First-principles data

The point defect S_N in monoclinic C6H5Cu2N5 in #14 (4e site (0.29, 0.06, 0.78), in equilibrium with the decomposition products of the host) was studied in r²SCAN+rVV10 with HSE06 band edges (remark: further charges may be stable), where its E_form at the VBM (q = +1) equals 0.85 eV.
Within r²SCAN with spin–orbit coupling, orthorhombic Fe3Pt4Zn in #47 is found to have a MAE/V of 0.69 MJ/m³ and a magnetocrystalline anisotropy energy of 0.16 meV per magnetic atom.
Within r²SCAN with spin–orbit coupling, BaLaCuS3 in Pnma (remark: The undoped crystal's own electrons and holes change the coefficient by 10 μV/K or more up to 10¹⁸ per cm³ at 900 K, and the second set's often at heavier doping and lower temperature too. Those values hang on the gap, and on giving electrons and holes the same relaxation time. r2SCAN usually makes a gap too narrow) is found to have an intrinsic σ/τ along the a axis at 600 K of 2.2e-05 ×10¹⁸ per Ω m s, an intrinsic σ/τ along b at 600 K of 4.6e-05 ×10¹⁸ per Ω m s and a σcc/τ at zero doping and T = 600 K of 1.7e-05 ×10¹⁸ per Ω m s.
hexagonal La3AuIn3Ge2 in #189 was studied in DFT-r2SCAN, where its Au quadrupolar coupling constant CQ (absolute value) equals 66.0 MHz and its position of the highest-frequency peak in the gold NQR spectrum equals 33.0 MHz.
Within r²SCAN with HSE06 band edges, the point defect Pd_Ta in B-tantalum pentoxide is found to have a charge-state transition level (+1/0) referenced to the VBM of 0.89 eV, a charge-state transition level (+1/0) under the CBM of 3.80 eV, a charge-state transition level (0/−1) referenced to the VBM of 1.31 eV, a charge-state transition level (0/−1) under the CBM of 3.38 eV, a charge-state transition level (−1/−2) referenced to the VBM of 2.76 eV and a charge-state transition level (−1/−2) under the CBM of 1.93 eV.
Within DFT-r2SCAN, the point defect Os_Si in a-Si42.86N57.14 (site-averaged) (remark: the same calculation in HSE06 failed its lab check in oxides; a learned potential made the glass) is found to have a charge-state transition level (+2/+1) referenced to the VBM of -0.54 eV, a charge-state transition level (+1/0) referenced to the VBM of 0.55 eV, a charge-state transition level (0/−1) referenced to the VBM of 1.63 eV, a charge-state transition level (−1/−2) referenced to the VBM of 2.29 eV and a charge-state transition level (0/−2) referenced to the VBM of 1.96 eV.
Within DFT-r2SCAN, Ir-193 Mossbauer data on tetragonal SrIrAl4Si2 in #123 is found to have a ΔEQ(Ir) of -1.17 mm/s, a Vzz(Ir) of -7.56 ×10²¹ V/m² and an EFG asymmetry parameter η at the Ir site of 0.00.
a film of fcc Co(110) on sillenite Bi12SiO20(110) was studied in r²SCAN+rVV10 with HSE06 band edges (remark: this method failed a lab check: a barrier's change between two metals on one substrate), where its Schottky barrier Φn equals 1.16 eV.
Within DFT-r2SCAN, TaRhPt2 in P4/mmm is found to have a Vzz(Ta) of -0.35 ×10²¹ V/m², a Ta quadrupolar coupling constant CQ (absolute value) of 27.0 MHz and a position of the highest-frequency peak in the tantalum NQR spectrum of 5.78 MHz.
Within r²SCAN with spin–orbit coupling, orthorhombic VCo2Pt6 in #69 is found to have an orbital moment per Co atom (M ∥ c) of 0.015 Bohr magnetons and a Co orbital moment for magnetization along the a axis of 0.018 Bohr magnetons.
Within r²SCAN with HSE06 band edges, interstitial Ba in BaSiO3 in R-3m (in the growth that favours it most) (remark: further charges may be stable) is found to have a defect formation energy at mid-gap of 8.96 eV.
Within DFT-r2SCAN, tetragonal BaPt2Zn4 in #136 is found to have a Vzz(Pt) of 33.1 ×10²¹ V/m² and an EFG asymmetry parameter η at the Pt site of 0.35.
N-type carriers in orthorhombic Ca3InP3 in #62 was studied in r²SCAN with spin–orbit coupling, where its maximum S²σ/τ at 300 K for abs(S) ≥ 100 μV/K equals 5.5 ×10¹⁰ W/(m K² s).
Within DFT-HSE06, a cubic Ge(100)/tetragonal Si3Ge(110) [diamond structure (100)] stack, fit 2 (remark: not checked against measurements) is found to have a valence-band offset (film minus the substrate) of 0.52 eV and a conduction-band offset (film minus the substrate) of 0.39 eV.
F on O's site next to P on Ge's site in alpha-quartz GeO2 in P3121 was studied in DFT-r2SCAN (remark: F_O–P_Ge(0) has rearranged away from the named sites), where its association energy (F_O^-1 + P_Ge^+1 -> (F_O–P_Ge)^0, positive = bound) equals 0.51 eV.
Within DFT-r2SCAN, Fe2IrPt in P4/mmm is found to have an EFG asymmetry parameter η at the Pt site of 0.00.
Within DFT-r2SCAN, rhombohedral Fe6Pd12Au in #148 is found to have a Vzz(Au) of 2.91 ×10²¹ V/m², an EFG asymmetry parameter η at the Au site of 0.00, an Au quadrupolar coupling constant CQ (absolute value) of 38.5 MHz and a position of the highest-frequency peak in the gold NQR spectrum of 19.3 MHz.
trigonal NbFe8Al3 in #156 was studied in r²SCAN with spin–orbit coupling, where its MAE/V equals 0.0023 MJ/m³ and its magnetocrystalline anisotropy energy equals 0.0003 meV per magnetic atom.
Within r²SCAN with spin–orbit coupling, As2Te2S in R-3m (remark: The undoped crystal's own electrons and holes change the coefficient by 10 μV/K or more up to 10¹⁸ per cm³ at 600 K and up to 10¹⁹ at 900 K, and the second set's often at heavier doping and lower temperature too. Those values hang on the gap, and on giving electrons and holes the same relaxation time. r2SCAN usually makes a gap too narrow. HSE06 gives these bands a gap of 0.81 eV) is found to have a Seebeck coefficient S of the undoped material at 300 K of -367 μV/K.
orthorhombic BaCaZn in #63 was studied in r²SCAN+rVV10, where its D(EF) equals 0.70 per eV per atom and its bare linear specific-heat coefficient γb equals 4.95 mJ/(mol K²).
orthorhombic SrLaAuSe2S in #63 was studied in r²SCAN+rVV10, where its Vzz(Au) equals -7.57 ×10²¹ V/m², its EFG asymmetry parameter η at the Au site equals 0.90, its Au quadrupolar coupling constant CQ (absolute value) equals 100 MHz and its position of the highest-frequency peak in the gold NQR spectrum equals 56.4 MHz.
triclinic (HCl)2(Br2) in #2 was studied in r²SCAN+rVV10 shifted to the HSE06 gap, where its Vd equals 19.
Within DFT-r2SCAN, tetragonal Mg6PdAu in #139 is found to have an Au quadrupolar coupling constant CQ (absolute value) of 65.0 MHz and a position of the highest-frequency peak in the gold NQR spectrum of 32.5 MHz.
Within r²SCAN+rVV10, I4mm Pb2ZrTiO6(100) [perovskite (110)] on Cmcm Sr2Ta2O7(010) is found to have a separation work of 0.59 J/m² and an interface dipole Δ of -0.35 eV.